Task: estimate the r2SCAN-D4//ωB97X-D3(BJ) result for the ionizing electron–Mo(O2CH) collision yielding neutral Mo, a rearranged O2CH cation and 2 free electrons in the gas phase (remark: not checked against measurements).
Answer: thermochemical threshold at 0 K 11.20 eV

Q: What does CCSD(T)//ωB97X-D3(BJ) give for the gas-phase dissociative electron attachment e⁻ + SnO(OH)2 → Sn(OH)2 + O⁻ (remark: not checked against measurements)?
A: The thermochemical threshold at 0 K is 1.10 eV.